Relaxed structures from a DFT study of these cases, among others:
- the reaction 1/2 H2(g) → H(surface) on initially bare Cu(111), after adsorbing 1.5 H per nm²
- the reaction H(g) → H(surface) on initially bare Cu(111), after adsorbing 1.5 H per nm²
- the removal of one surface atom as Cu(g) on initially bare Cu(111), after adsorbing 1.5 H per nm²
- the removal of one surface atom as CuH(g) on initially bare Cu(111), after adsorbing 1.5 H per nm²
- the removal of one surface atom as Cu(g) on bare Cu(111)
- the reaction 1/2 H2(g) → H(surface) on initially bare Cu(111), after adsorbing 4.6 H per nm²
- the reaction H(g) → H(surface) on initially bare Cu(111), after adsorbing 4.6 H per nm²
- the removal of one surface atom as Cu(g) on initially bare Cu(111), after adsorbing 4.6 H per nm²

They can include metastable forms and reference structures, such as a clean host or a free molecule. Learned potentials proposed many of the starting structures, and made any amorphous part.

The surface at one coverage (Cu60H), relaxed in r2SCAN+rVV10 with the first 24 atoms held:
61
Lattice="8.7209 0 0 -4.3605 7.5525 0 0 0 28" pbc="T T F"
Cu 2.907 0 2
Cu 7.267 0 2
Cu 0.727 1.259 2
Cu 5.087 1.259 2
Cu -1.454 2.518 2
Cu 2.907 2.518 2
Cu 0.727 3.776 2
Cu 5.087 3.776 2
Cu -1.454 5.035 2
Cu 2.907 5.035 2
Cu -3.634 6.294 2
Cu 0.727 6.294 2
Cu 1.454 0 4.056
Cu 5.814 0 4.056
Cu -0.727 1.259 4.056
Cu 3.634 1.259 4.056
Cu 1.453 2.518 4.056
Cu 5.814 2.518 4.056
Cu -0.727 3.776 4.056
Cu 3.634 3.776 4.056
Cu -2.907 5.035 4.056
Cu 1.453 5.035 4.056
Cu -0.727 6.294 4.056
Cu 3.634 6.294 4.056
Cu 2.177 1.257 6.1
Cu 6.538 1.256 6.107
Cu 0 2.511 6.114
Cu 4.36 2.518 6.114
Cu 2.178 3.773 6.107
Cu 6.537 3.772 6.1
Cu -0.001 5.033 6.1
Cu 4.358 5.03 6.1
Cu -2.182 6.291 6.102
Cu 2.174 6.291 6.114
Cu 0 7.549 6.1
Cu 4.358 7.551 6.1
Cu 7.261 2.511 8.15
Cu 0.721 3.77 8.149
Cu -1.458 5.027 8.144
Cu 2.903 5.027 8.15
Cu 5.081 6.287 8.144
Cu -1.457 7.548 8.144
Cu 2.903 7.545 8.149
Cu 0.731 1.235 8.174
Cu 5.083 1.25 8.15
Cu 2.901 2.51 8.15
Cu 5.092 3.786 8.176
Cu 0.702 6.287 8.174
Cu 5.806 0.001 10.188
Cu 3.642 1.275 10.18
Cu 7.99 1.251 10.186
Cu 1.456 2.513 10.188
Cu 5.816 2.517 10.189
Cu -0.72 3.755 10.177
Cu 3.63 3.779 10.189
Cu 1.446 5.029 10.187
Cu 5.812 5.035 10.238
Cu -0.732 6.292 10.236
Cu 3.61 6.291 10.177
Cu -2.908 7.549 10.237
H -2.184 6.29 11.174

The surface at one coverage (Cu60H3), relaxed in r2SCAN+rVV10 with the first 24 atoms held:
63
Lattice="8.7209 0 0 -4.3605 7.5525 0 0 0 28" pbc="T T F"
Cu 2.907 0 2
Cu 7.267 0 2
Cu 0.727 1.259 2
Cu 5.087 1.259 2
Cu -1.454 2.518 2
Cu 2.907 2.518 2
Cu 0.727 3.776 2
Cu 5.087 3.776 2
Cu -1.454 5.035 2
Cu 2.907 5.035 2
Cu -3.634 6.294 2
Cu 0.727 6.294 2
Cu 1.454 0 4.056
Cu 5.814 0 4.056
Cu -0.727 1.259 4.056
Cu 3.634 1.259 4.056
Cu 1.453 2.518 4.056
Cu 5.814 2.518 4.056
Cu -0.727 3.776 4.056
Cu 3.634 3.776 4.056
Cu -2.907 5.035 4.056
Cu 1.453 5.035 4.056
Cu -0.727 6.294 4.056
Cu 3.634 6.294 4.056
Cu 2.176 1.255 6.104
Cu 6.54 1.262 6.096
Cu -0.001 2.516 6.107
Cu 4.361 2.518 6.105
Cu 2.18 3.771 6.121
Cu 6.54 3.772 6.111
Cu 0.003 5.034 6.098
Cu 4.358 5.031 6.107
Cu -2.187 6.294 6.096
Cu 2.174 6.287 6.097
Cu 4.358 7.548 6.11
Cu -0.002 7.551 6.105
Cu -1.448 5.047 8.134
Cu 2.88 7.547 8.133
Cu 0.712 1.248 8.155
Cu 5.094 1.249 8.152
Cu 2.914 2.491 8.158
Cu 7.269 2.513 8.171
Cu 0.711 3.774 8.156
Cu 5.09 3.776 8.157
Cu 2.903 5.038 8.156
Cu 0.721 6.292 8.172
Cu 5.079 6.282 8.169
Cu -1.46 7.535 8.152
Cu 1.441 0.017 10.169
Cu 3.631 1.253 10.222
Cu 7.975 1.258 10.224
Cu 1.447 2.508 10.172
Cu 5.797 2.532 10.174
Cu -0.733 3.778 10.225
Cu 3.636 3.772 10.174
Cu -2.905 5.045 10.222
Cu 1.471 4.993 10.174
Cu 3.625 6.295 10.218
Cu -0.725 6.285 10.296
Cu 1.451 7.541 10.294
H 4.343 0.02 11.195
H -1.472 5.008 11.181
H 2.935 7.549 11.177

The surface at one coverage (Cu60H4), relaxed in r2SCAN+rVV10 with the first 24 atoms held:
64
Lattice="8.7209 0 0 -4.3605 7.5525 0 0 0 28" pbc="T T F"
Cu 2.907 0 2
Cu 7.267 0 2
Cu 0.727 1.259 2
Cu 5.087 1.259 2
Cu -1.454 2.518 2
Cu 2.907 2.518 2
Cu 0.727 3.776 2
Cu 5.087 3.776 2
Cu -1.454 5.035 2
Cu 2.907 5.035 2
Cu -3.634 6.294 2
Cu 0.727 6.294 2
Cu 1.454 0 4.056
Cu 5.814 0 4.056
Cu -0.727 1.259 4.056
Cu 3.634 1.259 4.056
Cu 1.453 2.518 4.056
Cu 5.814 2.518 4.056
Cu -0.727 3.776 4.056
Cu 3.634 3.776 4.056
Cu -2.907 5.035 4.056
Cu 1.453 5.035 4.056
Cu -0.727 6.294 4.056
Cu 3.634 6.294 4.056
Cu 4.358 0.005 6.106
Cu 2.179 1.258 6.107
Cu 6.534 1.254 6.107
Cu 0.005 2.519 6.106
Cu 4.365 2.513 6.108
Cu 2.173 3.779 6.107
Cu 6.54 3.774 6.107
Cu -0.002 5.027 6.107
Cu 4.36 5.035 6.099
Cu -2.185 6.292 6.099
Cu 2.178 6.292 6.107
Cu 4.36 7.548 6.099
Cu 0.724 1.241 8.149
Cu 2.905 2.516 8.13
Cu 7.265 2.509 8.129
Cu 5.085 3.783 8.149
Cu -1.469 5.035 8.149
Cu 2.912 5.037 8.149
Cu 0.718 6.288 8.129
Cu -1.469 7.543 8.149
Cu 2.913 7.54 8.149
Cu 5.083 1.254 8.209
Cu 0.723 3.771 8.209
Cu 5.083 6.288 8.185
Cu 7.978 1.276 10.146
Cu 3.618 3.753 10.147
Cu -0.707 6.29 10.146
Cu 3.626 1.248 10.224
Cu 1.445 2.507 10.224
Cu 5.805 2.522 10.224
Cu -0.735 3.78 10.221
Cu 1.459 5.032 10.224
Cu 1.458 7.549 10.221
Cu 5.808 5.037 10.292
Cu 3.635 6.291 10.292
Cu -2.913 7.545 10.294
H 2.189 1.276 11.168
H 6.55 3.751 11.167
H 2.152 6.29 11.166
H 5.084 6.291 11.227

The surface at one coverage (Cu60H6), relaxed in r2SCAN+rVV10 with the first 24 atoms held:
66
Lattice="8.7209 0 0 -4.3605 7.5525 0 0 0 28" pbc="T T F"
Cu 2.907 0 2
Cu 7.267 0 2
Cu 0.727 1.259 2
Cu 5.087 1.259 2
Cu -1.454 2.518 2
Cu 2.907 2.518 2
Cu 0.727 3.776 2
Cu 5.087 3.776 2
Cu -1.454 5.035 2
Cu 2.907 5.035 2
Cu -3.634 6.294 2
Cu 0.727 6.294 2
Cu 1.454 0 4.056
Cu 5.814 0 4.056
Cu -0.727 1.259 4.056
Cu 3.634 1.259 4.056
Cu 1.453 2.518 4.056
Cu 5.814 2.518 4.056
Cu -0.727 3.776 4.056
Cu 3.634 3.776 4.056
Cu -2.907 5.035 4.056
Cu 1.453 5.035 4.056
Cu -0.727 6.294 4.056
Cu 3.634 6.294 4.056
Cu 4.36 0.001 6.104
Cu 8.72 0 6.103
Cu 2.18 1.259 6.104
Cu 6.54 1.259 6.108
Cu 0 2.518 6.104
Cu 4.359 2.517 6.103
Cu -2.181 3.777 6.104
Cu 2.18 3.777 6.108
Cu -0.001 5.035 6.103
Cu 4.36 5.036 6.104
Cu -2.181 6.294 6.108
Cu 2.18 6.294 6.104
Cu 0.724 1.256 8.166
Cu 5.086 1.256 8.153
Cu 2.903 2.517 8.153
Cu 7.264 2.514 8.153
Cu 0.726 3.774 8.153
Cu 5.084 3.774 8.166
Cu -1.457 5.034 8.153
Cu 2.903 5.031 8.153
Cu 0.724 6.291 8.166
Cu 5.086 6.291 8.153
Cu -1.457 7.549 8.153
Cu 2.903 7.552 8.153
Cu 3.631 1.258 10.14
Cu -0.729 3.776 10.14
Cu 3.631 6.293 10.14
Cu 1.45 0.002 10.268
Cu -0.727 1.259 10.269
Cu 1.45 2.515 10.27
Cu 5.811 2.52 10.268
Cu 3.634 3.776 10.269
Cu 1.45 5.037 10.268
Cu 5.81 5.033 10.27
Cu -0.727 6.294 10.268
Cu 1.45 7.55 10.27
H 0.724 1.259 11.194
H 6.538 1.258 11.182
H 2.178 3.776 11.182
H 5.085 3.776 11.194
H -2.183 6.294 11.182
H 0.724 6.294 11.194

The surface at one coverage (Cu60H9), relaxed in r2SCAN+rVV10 with the first 24 atoms held:
69
Lattice="8.7209 0 0 -4.3605 7.5525 0 0 0 28" pbc="T T F"
Cu 2.907 0 2
Cu 7.267 0 2
Cu 0.727 1.259 2
Cu 5.087 1.259 2
Cu -1.454 2.518 2
Cu 2.907 2.518 2
Cu 0.727 3.776 2
Cu 5.087 3.776 2
Cu -1.454 5.035 2
Cu 2.907 5.035 2
Cu -3.634 6.294 2
Cu 0.727 6.294 2
Cu 1.454 0 4.056
Cu 5.814 0 4.056
Cu -0.727 1.259 4.056
Cu 3.634 1.259 4.056
Cu 1.453 2.518 4.056
Cu 5.814 2.518 4.056
Cu -0.727 3.776 4.056
Cu 3.634 3.776 4.056
Cu -2.907 5.035 4.056
Cu 1.453 5.035 4.056
Cu -0.727 6.294 4.056
Cu 3.634 6.294 4.056
Cu 8.718 0.002 6.102
Cu 2.179 1.254 6.108
Cu 6.542 1.255 6.102
Cu -0.005 2.514 6.103
Cu 4.355 2.518 6.102
Cu 2.182 3.775 6.102
Cu 6.54 3.776 6.108
Cu -0.004 5.037 6.102
Cu 4.359 5.03 6.103
Cu -2.178 6.292 6.102
Cu 2.176 6.291 6.108
Cu -0.004 7.547 6.102
Cu 5.077 1.244 8.123
Cu 0.717 3.788 8.123
Cu -3.621 6.292 8.123
Cu 0.724 1.268 8.163
Cu 2.895 2.521 8.162
Cu 7.255 2.51 8.164
Cu 5.085 3.764 8.164
Cu -1.452 5.04 8.172
Cu 2.914 5.039 8.163
Cu 0.716 6.292 8.171
Cu -1.452 7.543 8.171
Cu 2.914 7.545 8.162
Cu 1.474 0.039 10.219
Cu 3.588 1.259 10.218
Cu 5.771 2.446 10.23
Cu 1.41 2.589 10.229
Cu -0.772 3.777 10.22
Cu 5.834 4.997 10.219
Cu 1.474 5.074 10.219
Cu 3.714 6.294 10.228
Cu 1.474 7.515 10.217
Cu 7.992 1.259 10.357
Cu 3.632 3.777 10.356
Cu -0.728 6.295 10.393
H 2.855 0.09 11.194
H 6.49 1.212 11.155
H 4.342 2.453 11.155
H -0.018 2.583 11.155
H 2.13 3.823 11.154
H -1.505 4.95 11.194
H 4.423 5.054 11.155
H 0.826 6.296 11.193
H -4.298 7.534 11.154

The surface at one coverage (Cu60H12), relaxed in r2SCAN+rVV10 with the first 24 atoms held:
72
Lattice="8.7209 0 0 -4.3605 7.5525 0 0 0 28" pbc="T T F"
Cu 2.907 0 2
Cu 7.267 0 2
Cu 0.727 1.259 2
Cu 5.087 1.259 2
Cu -1.454 2.518 2
Cu 2.907 2.518 2
Cu 0.727 3.776 2
Cu 5.087 3.776 2
Cu -1.454 5.035 2
Cu 2.907 5.035 2
Cu -3.634 6.294 2
Cu 0.727 6.294 2
Cu 1.454 0 4.056
Cu 5.814 0 4.056
Cu -0.727 1.259 4.056
Cu 3.634 1.259 4.056
Cu 1.453 2.518 4.056
Cu 5.814 2.518 4.056
Cu -0.727 3.776 4.056
Cu 3.634 3.776 4.056
Cu -2.907 5.035 4.056
Cu 1.453 5.035 4.056
Cu -0.727 6.294 4.056
Cu 3.634 6.294 4.056
Cu 2.177 1.255 6.104
Cu 6.538 1.254 6.104
Cu -0.003 2.513 6.104
Cu 4.357 2.513 6.104
Cu 2.177 3.772 6.104
Cu 6.537 3.772 6.104
Cu -0.003 5.031 6.104
Cu 4.357 5.031 6.104
Cu -2.183 6.29 6.104
Cu 2.177 6.29 6.104
Cu -0.003 7.548 6.104
Cu 4.357 7.548 6.104
Cu 0.725 1.257 8.153
Cu 5.085 1.257 8.153
Cu 2.905 2.516 8.153
Cu 7.265 2.516 8.153
Cu 0.725 3.775 8.153
Cu 5.085 3.775 8.153
Cu -1.456 5.034 8.153
Cu 2.905 5.033 8.153
Cu 0.725 6.292 8.153
Cu 5.085 6.292 8.153
Cu -1.456 7.551 8.153
Cu 2.905 7.551 8.153
Cu 3.632 1.258 10.278
Cu 7.992 1.258 10.279
Cu 1.451 2.516 10.279
Cu 5.812 2.516 10.279
Cu -0.729 3.775 10.279
Cu 3.632 3.775 10.279
Cu 1.452 5.034 10.279
Cu 5.812 5.034 10.279
Cu -0.729 6.293 10.279
Cu 3.632 6.293 10.279
Cu -2.909 7.551 10.279
Cu 1.451 7.551 10.279
H 2.178 1.257 11.13
H 6.538 1.257 11.13
H -0.002 2.516 11.13
H 4.358 2.516 11.13
H 2.178 3.775 11.13
H 6.538 3.775 11.13
H -0.002 5.034 11.13
H 4.358 5.034 11.13
H -2.182 6.292 11.13
H 2.178 6.292 11.13
H -0.002 7.551 11.13
H 4.358 7.551 11.13

The surface at one coverage (Cu60H18), relaxed in r2SCAN+rVV10 with the first 24 atoms held:
78
Lattice="8.7209 0 0 -4.3605 7.5525 0 0 0 28" pbc="T T F"
Cu 2.907 0 2
Cu 7.267 0 2
Cu 0.727 1.259 2
Cu 5.087 1.259 2
Cu -1.454 2.518 2
Cu 2.907 2.518 2
Cu 0.727 3.776 2
Cu 5.087 3.776 2
Cu -1.454 5.035 2
Cu 2.907 5.035 2
Cu -3.634 6.294 2
Cu 0.727 6.294 2
Cu 1.454 0 4.056
Cu 5.814 0 4.056
Cu -0.727 1.259 4.056
Cu 3.634 1.259 4.056
Cu 1.453 2.518 4.056
Cu 5.814 2.518 4.056
Cu -0.727 3.776 4.056
Cu 3.634 3.776 4.056
Cu -2.907 5.035 4.056
Cu 1.453 5.035 4.056
Cu -0.727 6.294 4.056
Cu 3.634 6.294 4.056
Cu 6.532 1.247 6.094
Cu 2.178 1.252 6.1
Cu -0.001 2.505 6.129
Cu 4.357 2.507 6.104
Cu 2.18 3.769 6.096
Cu 6.534 3.768 6.099
Cu -0.002 5.028 6.1
Cu 4.352 5.024 6.094
Cu -2.181 6.281 6.129
Cu 2.176 6.283 6.104
Cu 0 7.545 6.096
Cu 4.354 7.544 6.099
Cu 7.265 0.027 8.177
Cu 0.72 1.247 8.169
Cu 5.077 1.255 8.202
Cu -1.436 2.518 8.162
Cu 2.865 2.524 8.178
Cu 0.698 3.751 8.163
Cu 5.085 3.804 8.177
Cu -1.46 5.023 8.169
Cu 2.896 5.032 8.203
Cu -3.617 6.294 8.162
Cu 0.684 6.3 8.178
Cu -1.482 7.528 8.164
H 3.514 1.257 9.101
H 5.856 2.607 9.1
H 1.334 5.033 9.1
H 3.675 6.383 9.1
H 5.768 0.06 9.186
H 3.589 3.836 9.184
Cu 0.051 2.414 10.269
Cu -2.13 6.191 10.269
Cu 2.253 1.175 10.39
Cu 6.564 3.663 10.388
Cu 0.072 4.951 10.39
Cu 4.384 7.439 10.388
Cu 6.579 1.139 10.618
Cu 2.251 3.676 10.621
Cu 4.398 4.915 10.618
Cu 0.071 7.452 10.618
Cu 4.42 2.398 11.057
H -0.668 3.657 11.147
Cu 2.24 6.174 11.058
H -2.847 7.434 11.147
H -0.606 1.188 11.225
H 1.44 2.369 11.228
H -2.786 4.964 11.225
H -0.74 6.146 11.227
H 3.557 1.063 11.505
H 6.009 2.479 11.504
H 1.376 4.84 11.506
H 3.829 6.256 11.504
H 3.644 3.745 11.606
H 1.464 7.521 11.605
